First-principles data

Al2Si2O7 (space group C2/c), (11-1) surface by r²SCAN+rVV10 => IP 8.3 eV
Mg3SbN (space group Pm-3m), (100) surface by r²SCAN+rVV10 => IP 4.8 eV
silver iron indium telluride (AgFe2InTe4) (space group I-42m), (102) surface plane by r²SCAN+rVV10 => IP 4.9 eV
hafnium selenide (HfSe5) (space group Cmcm), (010) surface plane by r²SCAN+rVV10 => IP 5.3 eV
iron titanium oxide (Fe2Ti2O7) (space group C2/m), (111) surface plane by r²SCAN+U => IP 6.9 eV
lithium scandium fluoride (Li4ScF7) (space group P-1), (010) surface plane by DFT (r2SCAN) => IP 8.5 eV
titanium(IV) oxysulfate (TiO(SO4)) (space group C2/c), (010) surface plane by DFT (r2SCAN) => IP 8.4 eV
BeAl2SiN4 (space group I-42m), (102) surface by DFT (r2SCAN) => IP 5.3 eV
NaCl-type gallium(III) nitride, (100) surface plane by DFT (r2SCAN) => IP 4.8 eV; vs experimental value: GaN (P63mc): ionisation energy 7.5 eV (p-type; sum of electron affinity and band gap)
calcium copper arsenide (CaCuAs) (space group P6_3/mmc), (10-12) surface plane by r²SCAN+rVV10 => IP 3.4 eV
ordered LiTe0.5S1.5 (space group P2_1/c), (100) surface plane by DFT (r2SCAN) => IP 5.7 eV
NiGeO2 (space group P21), (10-1) surface by r²SCAN+U => IP 5.3 eV
Cd2Si2As3P (space group C2), (101) surface by DFT (r2SCAN) => IP 5.4 eV
MgB4 (space group Pnma), (210) surface by r²SCAN+rVV10 => IP 4.4 eV
RaBiO2Br (space group Cmcm), (010) surface plane by r²SCAN+rVV10 => IP 6.3 eV
RaSiO3 (space group P-1), (001) surface by DFT (r2SCAN) => IP 5.1 eV
Zn4TeSe3 (space group R3m), (11-20) surface by DFT (r2SCAN) => IP 5.7 eV
ZnGa2SiAs4 (space group I-42m), (102) surface plane by DFT (r2SCAN) => IP 5.2 eV
barium iron niobium oxide (Ba4FeNbO8) (space group P2_1/c), (100) surface plane by DFT (r2SCAN) => IP 2.4 eV
wolframite-type GaTaO4 (space group P2/c), (010) surface by DFT (r2SCAN) => IP 7.6 eV
mercury cadmium zinc telluride (Hg2Cd2ZnTe5) (space group Cm), (010) surface plane by r²SCAN+rVV10 => IP 5.3 eV
alpha-SnO (space group P4/nmm), (001) surface by r²SCAN+rVV10 => IP 4.4 eV; vs experimental value: SnO (P4/nmm): ionisation energy 4.65 eV (film, p-type, measured in air, photoelectron spectroscopy in air)
calcium molybdenum oxide (Ca2MoO5) (space group C2), (001) surface plane by DFT (r2SCAN) => IP 5.5 eV
Cd2Ge2As3P (space group C2), (101) surface by DFT (r2SCAN) => IP 5.2 eV